Calculated properties

At the r²SCAN level, a freestanding 1.83-nm-thick (001)-oriented thin film of tetragonal intermetallic TiAl in #123 (indices of the four-atom cell, 9 atomic layers, both faces Al-terminated, 300 K, current along [1-10], by projection on atomic spheres) shows a share of the ballistic conductance (layer 1 from the top, Al) of 1.9 %, a share of the ballistic conductance (layer 2 from the top, Ti) of 18.7 %, a share of the ballistic conductance (layer 3 from the top, Al) of 1.2 %, a share of the ballistic conductance (layer 4 from the top, Ti) of 27.5 % and a share of the ballistic conductance (layer 5 from the top, Al) of 1.4 %.